First-principles data

At the PBE0@PBE level, ordered In0.25Ga0.375Al0.375N (space group Pm) ((100)-plane biaxial strain: +1%, cell clamped out of plane) shows a calculated lowest direct band-gap energy E_dir of 3.231 eV.
At the DFT-LDA level, Cr2Ti2C3Si (space group P3m1) shows a total magnetic moment per atom of 0.03 μB per atom.
According to DFT-LDA, magnesium zinc oxide (Mg2ZnO3) (space group I4/mmm) (uniaxially strained by +1.6% along [100], zero transverse strain) has a softest optical mode frequency at q = 0 (negative if unstable) of 164.9 cm⁻¹.
According to BLYP, tungsten molybdenum nitride (W2MoN3) (space group Amm2) has a volume per atom of 10.8 Å³/atom.
According to PET-OMat-S (machine-learned potential), titanium niobium vanadium silicide (Ti2NbVSi4) (space group Pmm2) has a volume per atom of 14.8 Å³/atom.
At the DFT (PBEsol) level, ruthenium cobalt iridium silicide (Ru2CoIrSi8) (space group R3m) shows a volume per atom of 14.3 Å³/atom.
At the DFT-LDA level, AuPO2 (space group R-3m) shows a volume per atom of 12.5 Å³/atom.
When PtNi (disordered, Fm-3m) is measured, the saturation moment per atom is 0.25 μB (disordered, vibrating sample magnetometer). At the DFT (PBE) level, PtNi intermetallic (space group R-3m) shows a total magnetic moment per atom of 0.51 μB per atom.